r²SCAN predicts that the substitutionally Te-doped Σ9 (221)[11̄0] symmetric tilt boundary in fcc Cu (Te boundary coverage Γ = 1/(0.39 nm²), extension normal to the boundary at 0 K with the in-plane lattice clamped, bicrystal with 80 sites, least width 5.1 Å and 12 Å between adjacent boundaries, its length with clean boundaries defining zero strain) (remark: less sure, as a step didn't converge; a rearranged structure's, as it gave way in part first, so it may depend much on the loading steps) has a most-stretched Cu–Cu bond length at peak stress of 4.37 Å, a radius of the largest void, to the nearest nucleus, at the highest stress of 2.6 Å and a peak sideways sliding between neighbouring atoms at σ_max of 1.6 Å.